{"compound": "orthorhombic SrFe3(PO4)3 (1 1 0)", "space_group": "Imma", "system": "top layer a half layer of Fe, then O", "method": "r2SCAN+U", "outer atoms move out from slab middle (Fe) [Å]": -0.60}
{"compound": "cubic gadolinium ruthenate (1 0 0)", "space_group": "Fd-3m", "system": "top layer a half layer of Gd2Ru2, then O", "method": "r²SCAN", "outer atoms move out from slab middle (Gd) [Å]": -0.39, "outer atoms move out from slab middle (Ru) [Å]": -0.96}
{"compound": "orthorhombic rubidium peroxide (1 0 1)", "space_group": "Immm", "system": "top layer Rb, then 2 O", "method": "r²SCAN", "remark": "The ionisation energy lies outside the usual range, so it may be wrong", "outer atoms move out from slab middle (Rb) [Å]": -0.05}
{"compound": "cubic ScRu3C (1 1 1)", "space_group": "Pm-3m", "system": "top layer a half layer of C, then ScRu3", "method": "r²SCAN", "outer atoms move out from slab middle (C) [Å]": -0.18}
{"compound": "orthorhombic SrEr2S4 (0 0 1)", "space_group": "Pnma", "system": "top layer S, then S and Sr", "method": "r²SCAN", "outer atoms move out from slab middle (S) [Å]": -0.05}
{"compound": "Ba2TiS4", "space_group": "Pnma", "system": "(100) surface, ending in Ba over 2 S, S, Ti and BaS", "method": "r2SCAN+rVV10", "outer atoms move out from slab middle (Ba) [Å]": -0.22}
{"compound": "monoclinic MgGa2F6 (0 1 0)", "space_group": "C2/c", "system": "top layer 2 F, then 2 F and Mg", "method": "r²SCAN", "outer atoms move out from slab middle (F) [Å]": 0.02}
{"compound": "orthorhombic Sc6RuZn5 (0 1 0)", "space_group": "Cmmm", "system": "top layer Sc2Zn2, then Sc2RuZn", "method": "r²SCAN", "outer atoms move out from slab middle (Sc) [Å]": 0.01, "outer atoms move out from slab middle (Zn) [Å]": -0.10}
{"compound": "triclinic C2H4CuN8O2 (1 0 0)", "space_group": "P-1", "system": "top layer H, then 2 N", "method": "r2SCAN+rVV10", "outer atoms move out from slab middle (H) [Å]": -0.44}
{"compound": "monoclinic Tl4S3 (0 1 0)", "space_group": "P2_1/c", "system": "top layer a half layer of Tl, then S", "method": "r2SCAN+rVV10", "outer atoms move out from slab middle (Tl) [Å]": -0.30}
{"compound": "monoclinic Mg8AgZn2 (1 0 0)", "space_group": "C2/m", "system": "top layer MgZn, then Mg", "method": "r²SCAN", "outer atoms move out from slab middle (Mg) [Å]": -0.01, "outer atoms move out from slab middle (Zn) [Å]": -0.20}
{"compound": "triclinic In2(C2O4)(SeO3)2·4H2O (0 1 0)", "space_group": "P-1", "system": "top layer H, then O", "method": "r2SCAN+rVV10", "outer atoms move out from slab middle (H) [Å]": -1.02}
{"compound": "triclinic C20H44Li2N4 (1 0 -1)", "space_group": "P-1", "system": "top layer H (out of C2H3), then H, H, CH, H, H, C2H2 (out of C2H3) and H", "method": "r2SCAN+rVV10", "outer atoms move out from slab middle (H) [Å]": 0.06}
{"compound": "C14 TiCr2 (10-10)", "system": "top layer Ti2Cr, then 2 Cr", "method": "r²SCAN", "outer atoms move out from slab middle (Ti) [Å]": -0.10, "outer atoms move out from slab middle (Cr) [Å]": -0.17}
{"compound": "monoclinic Fe3Si2O8 (1 0 1)", "space_group": "P2_1/c", "system": "top layer O, then O and SiO2", "method": "r2SCAN+U", "outer atoms move out from slab middle (O) [Å]": 0.11}
{"compound": "rhombohedral TiTaC2 (0001)", "space_group": "R-3m", "system": "top layer a half layer of Ti, then C", "method": "r²SCAN", "outer atoms move out from slab middle (Ti) [Å]": -0.28}